{"formula": "TiHfOS", "sg": "R3m, No. 160", "xc": "DFT (PBEsol)", "elastic constant C13 [GPa]": 139.9, "elastic constant C33 [GPa]": 297.5, "elastic constant C44 [GPa]": 120.5, "Drude plasma energy (mean over directions) [eV]": 4.542, "Drude plasma energy (in the basal plane) [eV]": 4.882, "Drude plasma energy (along c) [eV]": 3.772}